## Au2HgInSn [P-6m2]
PW91 results
density of states within about 0.2 eV of the Fermi level: 0.382 states/eV per atom